| Formula | Space group | System | Theory | Remark | Result | experiment |
|---|---|---|---|---|---|---|
| N2OTi2 | I4/mmm | - | HSE | doubtful | harmonic mean of the directional hole effective masses 0.530 m_0 | - |
| AlAsGa3N3 | P3m1 | - | GGA-PBEsol | - | ΔHf -0.42 eV/atom | - |
| BaMgSe2 | Cmcm | - | r²SCAN | - | harmonic mean of the directional hole effective masses 0.626 m_0 | - |
| ordered Mg0.5Zn0.5PbAs2 | I-4 | +2.4% strain along [100], no Poisson relaxation | PET-OMat-S (machine-learned potential) | - | lowest zone-center optical phonon frequency (negative if imaginary) 47.19 1/cm | - |
| ordered KSn0.5Ge0.5Te2 | Fmm2 | - | r²SCAN | doubtful | harmonic mean of the directional hole effective masses 1.044 m_0 | - |
| Zn3PdAg | C2/c | - | r²SCAN | without LO-TO splitting | highest optical phonon frequency at Γ 208 1/cm | - |
| F6LiRbZn | P312 | uniaxially strained by +1.5% along [0001] | HSE | - | near-Fermi-level density of states (DOS, window half-width ≈ 0.2 eV) 0.850 states/eV per atom | - |
| Cd2Cl7K3 | I4/mmm | - | SevenNet-0 (machine-learned potential) | without LO-TO splitting | highest optical phonon frequency at Γ 223 1/cm | - |
| ordered AlP0.75Sb0.25 | R3m | uniaxially strained by +1.2% along [0001] | r²SCAN | - | volume 22.7 A^3/atom | - |
| BaHPZn | P3m1 | - | DSH | - | calculated Eg 2.25 eV | - |
| Al6CuSi2 | P-62m | - | MACE-MPA-0 (machine-learned potential) | without LO-TO splitting | highest optical phonon frequency at Γ 338 1/cm | - |
| B4P3Sb | Amm2 | uniaxially strained by +1.5% along [100] | r²SCAN | - | energy difference ΔE with respect to the unstrained lattice 2.886 meV atom⁻¹; stress along the uniaxial loading direction (positive for tension) 4.743 GPa | - |
| AsCuS2 | Pnma | with the lattice vectors of CuSbS2 | HISS | - | calculated Eg 0.80 eV | - |
| 3R-tungsten disulphide | - | applied [11-20]–[0001] shear of +2.25% | DD-RSH-CAM | - | calculated Eg 1.78 eV | unstrained WS2 (3R, R3m): optical gap 2.07 eV |
| Ca2AlNbO6 | I4/m | - | r²SCAN | without LO-TO splitting | highest optical phonon frequency at Γ 860 1/cm | - |
| AlBa3FO4 | I4/mcm | - | HSE | - | calculated minimum direct band gap 5.479 eV; harmonic mean of the directional hole effective masses 1.797 m_0 | - |